First-principles data

r²SCAN + SOC gives cubic radium sulfide RaS (space group Fm-3m) a r²SCAN bandgap including SOC of 2.57 eV.